Relaxed structures from a DFT study of SiH4 adsorbed on Si-terminated C54-TiSi2(111) precovered with 10.3 CH3 per nm²

They can include metastable forms and reference structures, such as a clean host or a free molecule. Learned potentials proposed many of the starting structures, and made any amorphous part.

A slab (C14H46Si49Ti24), relaxed in rev-vdW-DF2 with the first 30 atoms held:
133
Lattice="11.8869 0 0 -3.2621 11.4608 0 0 0 27.5" pbc="T T F"
Si 0.07 2.651 6
Si 6.014 2.651 6
Si 2.945 6.471 6
Si 8.889 6.471 6
Si -0.123 10.292 6
Si 5.82 10.292 6
Si 3.042 1.896 6.934
Si 8.986 1.896 6.934
Si -0.026 5.716 6.934
Si 5.917 5.716 6.934
Si 2.849 9.536 6.934
Si 8.792 9.536 6.934
Ti 5.072 0.384 7.256
Ti 11.016 0.384 7.256
Ti 2.004 4.204 7.256
Ti 7.947 4.204 7.256
Ti -1.065 8.024 7.256
Ti 4.879 8.024 7.256
Ti -0.968 3.448 8.19
Ti 4.975 3.448 8.19
Ti 1.907 7.269 8.19
Ti 7.85 7.269 8.19
Ti -1.162 11.089 8.19
Ti 4.782 11.089 8.19
Si 1.062 1.936 8.512
Si 7.005 1.936 8.512
Si 3.937 5.757 8.512
Si 9.88 5.757 8.512
Si 0.868 9.577 8.512
Si 6.812 9.577 8.512
Si 4.026 1.218 9.409
Si 3.769 8.813 9.441
Si 9.943 1.223 9.48
Si 0.949 5.027 9.45
Si 6.935 5.008 9.485
Si -2.168 8.853 9.453
Si 2.937 3.418 9.685
Si 5.791 7.235 9.698
Si -0.161 7.255 9.709
Si 2.697 11.069 9.673
Si 8.657 11.118 9.735
Si 8.935 3.444 9.806
Si 6.008 2.756 10.533
Si -0.234 10.314 10.475
Si 5.682 10.327 10.524
Si 2.805 6.479 10.636
Si -0.014 2.611 10.733
Si 8.754 6.558 10.808
Ti 7.86 1.106 11.017
Ti 2.124 1.134 11.124
Ti 4.889 4.966 11.136
Ti -1.05 5.051 11.053
Ti 1.729 8.79 11.107
Ti 7.681 8.846 11.076
Ti 1.913 4.26 11.789
Ti 4.7 7.98 11.837
Ti -1.154 8.151 11.839
Ti 5.036 0.41 11.867
Ti 10.744 0.372 11.898
Si 3.979 2.713 12.089
Ti 8.078 4.126 12.08
Si 3.72 10.316 12.235
Si -2.359 10.419 12.32
Si 6.719 6.43 12.448
Si 0.64 6.327 12.728
Si 10.725 3.15 12.798
Si 6.105 9.836 13.037
Si 0.023 10.271 12.957
H 1.739 1.633 13.122
Si 6.241 2.553 13.091
Si 9.662 5.978 13.121
Si 8.941 1.736 13.249
C 2.418 2.516 13.288
Si 3.383 5.789 13.268
H 1.763 3.373 13.597
H 2.293 8.133 13.685
H 4.052 8.359 13.739
C 3.231 7.61 13.918
H -1.538 8.483 13.865
H 5.413 0.103 13.997
H 11.24 0.37 13.973
C 3.029 10.87 13.97
C -2.992 11.18 14.013
C 9.636 7.658 14.092
H 8.637 8.103 14.11
H 2.941 2.279 14.228
H 8.195 4.147 14.339
C 6.449 6.567 14.375
H 1.05 0.339 14.472
C -0.29 3.172 14.535
H 2.717 9.988 14.542
H 3.823 11.387 14.511
C 8.926 4.955 14.585
H 5.537 7.133 14.587
H 0.327 2.277 14.664
H 0.335 4.058 14.695
C 0.518 6.553 14.69
H 8.628 10.38 14.717
H 6.306 5.549 14.761
H 4.287 4.052 14.878
H 7.248 7.049 14.943
C -0.008 10.401 14.91
C 5.981 2.45 15.023
C 3.692 4.959 14.979
H 3.285 7.499 15.015
H 0.4 7.609 14.97
C 6.148 9.72 14.971
H 9.732 4.461 15.133
H -0.337 6.003 15.105
H -1.964 7.364 15.113
C 8.973 1.558 15.172
H 4.92 2.25 15.234
H 1.407 6.17 15.205
H 0.109 11.443 15.249
H 10.858 3.142 15.343
H 8.415 5.636 15.268
H 6.901 8.984 15.282
H 0.823 9.819 15.335
H -0.944 10.005 15.33
H 2.722 4.663 15.413
H 5.178 9.387 15.374
H 6.409 10.672 15.443
H 9.987 1.27 15.482
H 6.55 1.646 15.495
H 6.259 3.393 15.52
H 8.298 0.785 15.555
H 8.72 2.499 15.68
H 4.192 5.619 15.702
H 2.463 2.157 16.574
H 0.468 0.89 17.152
Si 1.395 1.971 17.598
H 0.639 3.245 17.76
H 2.021 1.588 18.895

A slab (C14H46Si49Ti24), relaxed in rev-vdW-DF2 with the first 30 atoms held:
133
Lattice="11.8869 0 0 -3.2621 11.4608 0 0 0 27.5" pbc="T T F"
Si 0.07 2.651 6
Si 6.014 2.651 6
Si 2.945 6.471 6
Si 8.889 6.471 6
Si -0.123 10.292 6
Si 5.82 10.292 6
Si 3.042 1.896 6.934
Si 8.986 1.896 6.934
Si -0.026 5.716 6.934
Si 5.917 5.716 6.934
Si 2.849 9.536 6.934
Si 8.792 9.536 6.934
Ti 5.072 0.384 7.256
Ti 11.016 0.384 7.256
Ti 2.004 4.204 7.256
Ti 7.947 4.204 7.256
Ti -1.065 8.024 7.256
Ti 4.879 8.024 7.256
Ti -0.968 3.448 8.19
Ti 4.975 3.448 8.19
Ti 1.907 7.269 8.19
Ti 7.85 7.269 8.19
Ti -1.162 11.089 8.19
Ti 4.782 11.089 8.19
Si 1.062 1.936 8.512
Si 7.005 1.936 8.512
Si 3.937 5.757 8.512
Si 9.88 5.757 8.512
Si 0.868 9.577 8.512
Si 6.812 9.577 8.512
Si 4.026 1.218 9.409
Si 3.769 8.813 9.44
Si 9.943 1.223 9.48
Si 0.949 5.027 9.45
Si 6.935 5.008 9.484
Si -2.168 8.853 9.453
Si 2.937 3.418 9.685
Si 5.791 7.235 9.698
Si -0.161 7.255 9.709
Si 2.698 11.069 9.673
Si 8.657 11.118 9.735
Si 8.935 3.443 9.806
Si 6.008 2.756 10.533
Si -0.234 10.315 10.476
Si 5.683 10.328 10.524
Si 2.805 6.479 10.636
Si -0.014 2.611 10.733
Si 8.754 6.558 10.808
Ti 7.86 1.106 11.017
Ti 2.124 1.134 11.125
Ti 4.889 4.966 11.136
Ti -1.05 5.05 11.053
Ti 1.729 8.79 11.106
Ti 7.681 8.846 11.077
Ti 1.912 4.259 11.788
Ti 4.7 7.98 11.837
Ti -1.155 8.15 11.839
Ti 5.035 0.409 11.867
Ti 10.745 0.372 11.899
Si 3.979 2.713 12.088
Ti 8.077 4.125 12.08
Si 3.719 10.316 12.235
Si -2.357 10.418 12.322
Si 6.719 6.431 12.448
Si 0.639 6.327 12.728
Si 10.726 3.151 12.8
Si 6.105 9.836 13.036
Si 0.025 10.267 12.957
H 1.74 1.63 13.123
Si 6.239 2.552 13.092
Si 9.661 5.976 13.12
Si 8.943 1.736 13.248
C 2.417 2.515 13.287
Si 3.382 5.788 13.268
H 1.761 3.371 13.596
H 2.29 8.131 13.685
H 4.048 8.359 13.738
C 3.229 7.609 13.918
H -1.536 8.478 13.866
H 5.413 0.102 13.997
H 11.244 0.37 13.975
C 3.03 10.87 13.97
C -2.99 11.178 14.016
C 9.636 7.654 14.093
H 8.638 8.1 14.112
H 2.942 2.28 14.227
H 8.186 4.146 14.334
C 6.445 6.57 14.374
H 1.053 0.336 14.477
C -0.289 3.175 14.538
H 2.72 9.988 14.543
H 3.824 11.39 14.509
C 8.919 4.952 14.581
H 5.535 7.137 14.585
H 0.326 2.278 14.667
H 0.338 4.059 14.696
C 0.519 6.549 14.691
H 8.628 10.378 14.719
H 6.3 5.552 14.76
H 4.297 4.057 14.877
H 7.244 7.051 14.944
C -0.003 10.39 14.91
C 5.98 2.449 15.023
C 3.692 4.957 14.979
H 3.282 7.498 15.015
H 0.403 7.604 14.973
C 6.148 9.722 14.971
H 9.723 4.456 15.13
H -0.339 6.001 15.106
H -1.965 7.36 15.114
C 8.972 1.559 15.172
H 4.918 2.25 15.234
H 1.406 6.163 15.206
H 10.859 3.147 15.346
H 8.409 5.634 15.263
H 6.901 8.985 15.282
H 0.824 9.802 15.332
H -0.941 9.998 15.329
H 0.12 11.43 15.253
H 2.724 4.649 15.41
H 5.178 9.389 15.374
H 6.409 10.673 15.442
H 9.986 1.274 15.484
H 6.547 1.643 15.493
H 6.26 3.389 15.523
H 8.298 0.785 15.555
H 8.716 2.5 15.679
H 4.183 5.62 15.706
H 2.46 2.024 16.545
H 0.359 1 17.218
Si 1.41 1.984 17.604
H 0.803 3.337 17.747
H 2.031 1.571 18.893

A slab (C14H46Si49Ti24), relaxed in rev-vdW-DF2 with the first 30 atoms held:
133
Lattice="11.8869 0 0 -3.2621 11.4608 0 0 0 27.5" pbc="T T F"
Si 0.07 2.651 6
Si 6.014 2.651 6
Si 2.945 6.471 6
Si 8.889 6.471 6
Si -0.123 10.292 6
Si 5.82 10.292 6
Si 3.042 1.896 6.934
Si 8.986 1.896 6.934
Si -0.026 5.716 6.934
Si 5.917 5.716 6.934
Si 2.849 9.536 6.934
Si 8.792 9.536 6.934
Ti 5.072 0.384 7.256
Ti 11.016 0.384 7.256
Ti 2.004 4.204 7.256
Ti 7.947 4.204 7.256
Ti -1.065 8.024 7.256
Ti 4.879 8.024 7.256
Ti -0.968 3.448 8.19
Ti 4.975 3.448 8.19
Ti 1.907 7.269 8.19
Ti 7.85 7.269 8.19
Ti -1.162 11.089 8.19
Ti 4.782 11.089 8.19
Si 1.062 1.936 8.512
Si 7.005 1.936 8.512
Si 3.937 5.757 8.512
Si 9.88 5.757 8.512
Si 0.868 9.577 8.512
Si 6.812 9.577 8.512
Si 4.026 1.218 9.409
Si 0.949 5.027 9.45
Si 3.769 8.814 9.44
Si 9.943 1.223 9.48
Si 6.935 5.008 9.484
Si -2.168 8.854 9.453
Si 2.937 3.418 9.685
Si 5.791 7.235 9.697
Si -0.161 7.255 9.709
Si 2.698 11.07 9.673
Si 8.657 11.119 9.736
Si 8.935 3.444 9.806
Si 6.008 2.756 10.533
Si -0.234 10.315 10.475
Si 5.683 10.328 10.524
Si 2.805 6.479 10.636
Si -0.014 2.611 10.733
Si 8.754 6.559 10.808
Ti 7.861 1.106 11.018
Ti 2.124 1.135 11.125
Ti 4.889 4.966 11.136
Ti -1.05 5.051 11.053
Ti 1.729 8.79 11.106
Ti 7.681 8.847 11.077
Ti 1.912 4.26 11.788
Ti 4.7 7.98 11.837
Ti -1.155 8.15 11.839
Ti 5.035 0.409 11.867
Ti 10.745 0.373 11.899
Si 3.979 2.714 12.088
Ti 8.077 4.126 12.079
Si 3.719 10.316 12.234
Si -2.358 10.419 12.324
Si 6.719 6.431 12.448
Si 0.639 6.327 12.728
Si 10.726 3.151 12.8
Si 6.105 9.837 13.036
Si 0.026 10.268 12.957
H 1.74 1.631 13.123
Si 6.239 2.553 13.092
Si 9.662 5.976 13.12
Si 8.943 1.737 13.249
C 2.417 2.516 13.287
Si 3.383 5.789 13.268
H 1.761 3.372 13.596
H 2.291 8.132 13.685
H 4.049 8.36 13.738
C 3.229 7.61 13.918
H -1.536 8.479 13.866
H 5.413 0.103 13.997
H 11.244 0.37 13.976
C 3.03 10.871 13.97
C -2.99 11.179 14.018
C 9.636 7.654 14.093
H 8.638 8.1 14.112
H 2.942 2.281 14.227
H 8.186 4.147 14.334
C 6.446 6.571 14.374
H 1.053 0.337 14.479
C -0.289 3.175 14.537
H 2.721 9.989 14.543
H 3.824 11.391 14.508
C 8.919 4.952 14.581
H 5.536 7.138 14.585
H 0.326 2.279 14.668
H 0.338 4.061 14.694
C 0.519 6.55 14.69
H 8.627 10.378 14.72
H 6.301 5.553 14.761
H 4.295 4.056 14.877
H 7.245 7.053 14.943
C -0.003 10.391 14.909
C 5.981 2.45 15.023
C 3.693 4.959 14.978
H 3.282 7.498 15.014
H 0.403 7.605 14.972
C 6.146 9.723 14.971
H 9.723 4.456 15.13
H -0.337 6.001 15.106
H -1.964 7.36 15.114
C 8.972 1.56 15.172
H 4.919 2.251 15.234
H 1.407 6.164 15.205
H 10.86 3.148 15.346
H 8.409 5.635 15.263
H 6.899 8.986 15.283
H 0.825 9.803 15.331
H -0.941 9.998 15.329
H 0.119 11.431 15.252
H 2.724 4.655 15.411
H 5.176 9.39 15.374
H 6.408 10.674 15.442
H 9.986 1.275 15.484
H 6.548 1.644 15.493
H 6.26 3.391 15.522
H 8.298 0.787 15.555
H 8.717 2.501 15.679
H 4.188 5.621 15.703
H 2.526 2.017 16.534
H 0.383 1.157 17.294
Si 1.487 2.112 17.6
H 0.954 3.502 17.646
H 2.101 1.763 18.911

A slab (C14H46Si49Ti24), relaxed in rev-vdW-DF2 with the first 30 atoms held:
133
Lattice="11.8869 0 0 -3.2621 11.4608 0 0 0 27.5" pbc="T T F"
Si 0.07 2.651 6
Si 6.014 2.651 6
Si 2.945 6.471 6
Si 8.889 6.471 6
Si -0.123 10.292 6
Si 5.82 10.292 6
Si 3.042 1.896 6.934
Si 8.986 1.896 6.934
Si -0.026 5.716 6.934
Si 5.917 5.716 6.934
Si 2.849 9.536 6.934
Si 8.792 9.536 6.934
Ti 5.072 0.384 7.256
Ti 11.016 0.384 7.256
Ti 2.004 4.204 7.256
Ti 7.947 4.204 7.256
Ti -1.065 8.024 7.256
Ti 4.879 8.024 7.256
Ti -0.968 3.448 8.19
Ti 4.975 3.448 8.19
Ti 1.907 7.269 8.19
Ti 7.85 7.269 8.19
Ti -1.162 11.089 8.19
Ti 4.782 11.089 8.19
Si 1.062 1.936 8.512
Si 7.005 1.936 8.512
Si 3.937 5.757 8.512
Si 9.88 5.757 8.512
Si 0.868 9.577 8.512
Si 6.812 9.577 8.512
Si 4.025 1.217 9.409
Si 3.769 8.813 9.44
Si 9.944 1.224 9.479
Si 0.948 5.026 9.45
Si 6.935 5.007 9.484
Si -2.168 8.854 9.453
Si 2.937 3.418 9.685
Si 5.791 7.234 9.697
Si -0.162 7.254 9.71
Si 2.698 11.069 9.672
Si 8.657 11.119 9.736
Si 8.935 3.444 9.807
Si 6.007 2.755 10.533
Si -0.234 10.314 10.475
Si 5.684 10.329 10.523
Si 2.804 6.478 10.635
Si -0.014 2.61 10.736
Si 8.754 6.558 10.81
Ti 7.862 1.107 11.017
Ti 2.124 1.133 11.127
Ti -1.049 5.049 11.055
Ti 4.889 4.966 11.135
Ti 1.729 8.789 11.105
Ti 7.681 8.846 11.076
Ti 1.912 4.258 11.789
Ti 4.699 7.979 11.835
Ti -1.155 8.151 11.839
Ti 5.036 0.41 11.866
Ti 10.745 0.374 11.899
Si 3.978 2.713 12.091
Ti 8.075 4.126 12.081
Si 3.721 10.317 12.227
Si -2.36 10.418 12.325
Si 6.717 6.431 12.45
Si 0.641 6.327 12.724
Si 10.732 3.152 12.809
Si 6.106 9.835 13.031
Si 0.022 10.272 12.956
H 1.745 1.628 13.13
Si 6.238 2.552 13.093
Si 9.662 5.975 13.12
Si 8.943 1.74 13.248
C 2.418 2.516 13.294
Si 3.382 5.79 13.264
H 1.757 3.369 13.598
H 2.288 8.136 13.675
H 4.047 8.364 13.733
C 3.227 7.614 13.906
H -1.534 8.477 13.868
H 5.413 0.103 13.99
H 11.238 0.367 13.976
C 3.027 10.868 13.961
C -2.995 11.177 14.019
C 9.639 7.652 14.095
H 8.64 8.097 14.116
H 2.943 2.286 14.235
H 8.177 4.149 14.33
C 6.441 6.574 14.376
H 1.046 0.335 14.482
H 2.711 9.985 14.528
H 3.821 11.38 14.507
C -0.289 3.178 14.551
C 8.912 4.952 14.578
H 5.531 7.142 14.586
H 0.327 2.283 14.696
H 0.338 4.063 14.706
C 0.524 6.554 14.685
H 8.622 10.375 14.719
H 6.295 5.557 14.764
H 4.336 4.088 14.876
H 7.24 7.056 14.945
C -0.007 10.402 14.908
C 5.978 2.443 15.025
C 3.697 4.965 14.977
H 3.278 7.496 15.002
H 0.411 7.61 14.966
C 6.147 9.721 14.965
H 9.713 4.453 15.129
H -0.333 6.008 15.102
H -1.96 7.356 15.115
C 8.964 1.56 15.17
H 4.912 2.262 15.233
H 1.412 6.168 15.2
H 0.102 11.445 15.247
H 8.403 5.636 15.259
H 6.905 8.992 15.278
H 0.829 9.829 15.332
H -0.939 9.998 15.33
H 10.856 3.157 15.357
H 2.736 4.621 15.396
H 5.18 9.38 15.364
H 6.396 10.676 15.437
H 9.978 1.277 15.485
H 6.529 1.623 15.49
H 6.274 3.375 15.531
H 8.29 0.784 15.55
H 8.705 2.499 15.678
H 4.159 5.641 15.711
H 3.208 10.092 17.194
H 1.78 8.128 17.339
H 4.195 7.888 17.479
Si 3.037 8.757 17.836
H 2.969 8.917 19.315

A slab (C14H46Si49Ti24), relaxed in rev-vdW-DF2 with the first 30 atoms held:
133
Lattice="11.8869 0 0 -3.2621 11.4608 0 0 0 27.5" pbc="T T F"
Si 0.07 2.651 6
Si 6.014 2.651 6
Si 2.945 6.471 6
Si 8.889 6.471 6
Si -0.123 10.292 6
Si 5.82 10.292 6
Si 3.042 1.896 6.934
Si 8.986 1.896 6.934
Si -0.026 5.716 6.934
Si 5.917 5.716 6.934
Si 2.849 9.536 6.934
Si 8.792 9.536 6.934
Ti 5.072 0.384 7.256
Ti 11.016 0.384 7.256
Ti 2.004 4.204 7.256
Ti 7.947 4.204 7.256
Ti -1.065 8.024 7.256
Ti 4.879 8.024 7.256
Ti -0.968 3.448 8.19
Ti 4.975 3.448 8.19
Ti 1.907 7.269 8.19
Ti 7.85 7.269 8.19
Ti -1.162 11.089 8.19
Ti 4.782 11.089 8.19
Si 1.062 1.936 8.512
Si 7.005 1.936 8.512
Si 3.937 5.757 8.512
Si 9.88 5.757 8.512
Si 0.868 9.577 8.512
Si 6.812 9.577 8.512
Si 0.894 5.038 9.445
Si 3.83 8.862 9.407
Si 4.017 1.214 9.465
Si 10.012 1.192 9.522
Si 6.848 4.977 9.451
Si -2.134 8.865 9.475
Si 2.897 3.446 9.696
Si 8.877 3.4 9.718
Si 5.765 7.231 9.672
Si -0.178 7.308 9.726
Si 2.733 11.063 9.687
Si -3.128 11.075 9.783
Si 2.85 6.511 10.476
Si 8.742 6.489 10.521
Si 5.793 10.368 10.515
Si -0.056 2.735 10.656
Si 5.9 2.668 10.679
Si -0.23 10.285 10.761
Ti 7.662 8.719 11.012
Ti 2.012 1.28 11.083
Ti -1.142 5.022 11.091
Ti 4.796 4.97 11.095
Ti 1.902 8.786 11.09
Ti 7.971 1.116 11.204
Ti 4.994 0.456 11.808
Ti 7.838 4.168 11.838
Ti 1.841 4.279 11.859
Ti -1.371 8.038 11.899
Ti 4.833 8.032 11.861
Ti 11.111 0.365 11.96
Si 3.753 10.318 12.081
Si 6.767 6.467 12.256
Si 0.717 6.651 12.26
Si 9.736 2.477 12.722
Si 3.806 2.613 12.658
Si -1.446 10.826 12.812
Si 3.085 6.384 12.937
Si 6.045 10.215 13.013
Si 9.145 6.079 13.057
H 1.481 9.247 13.062
Si 0.565 2.134 13.337
Si 8.648 9.461 13.26
C 2.176 10.111 13.256
Si 6.44 1.893 13.405
H 1.527 10.964 13.587
H 5.703 4.357 13.704
H -0.508 4.48 13.74
H 1.24 4.757 13.723
H 7.486 4.326 13.821
C 0.452 3.986 13.939
C 6.549 3.729 13.997
C 6.05 7.066 13.969
C 0.08 7.371 13.978
H 5.158 7.746 13.974
H -0.837 8.022 13.96
H 2.696 9.83 14.186
H 6.827 7.613 14.504
H 0.859 7.98 14.453
C -0.536 10.821 14.521
C 3.586 3.006 14.574
H 5.747 6.194 14.562
H 0.075 9.918 14.628
H 3.365 0.239 14.669
C 9.548 2.577 14.66
H -0.186 6.553 14.661
H 2.636 3.497 14.804
C 3.029 6.505 14.885
C 5.804 10.304 14.928
H 9.605 1.551 15.048
H 8.598 3.009 14.981
H 4.371 3.663 14.96
H 0.565 3.885 15.03
C 9.174 5.94 14.993
C 0.636 1.438 15.142
H 10.339 3.156 15.146
H 6.566 3.678 15.099
H 4.791 10.685 15.098
H 6.276 0.069 15.244
H 0.298 0.4 15.182
C 6.483 1.143 15.185
H 3.623 2.074 15.158
H 3.156 7.542 15.232
C 8.672 9.201 15.174
H 9.749 5.055 15.293
H 3.843 5.903 15.312
H 2.082 6.116 15.286
H -1.271 10.807 15.328
H 8.153 5.818 15.389
H 5.887 9.324 15.416
H 6.507 10.994 15.414
H 9.624 6.813 15.477
H 7.976 8.44 15.542
H -2.204 8.88 15.464
H 1.632 1.505 15.599
H 7.428 1.34 15.709
H 5.685 1.657 15.747
H 8.452 10.127 15.719
H -0.051 2.029 15.761
H 2.103 9.483 16.534
H -0.058 8.619 17.231
Si 1.049 9.551 17.588
H 0.529 10.944 17.678
H 1.641 9.146 18.893
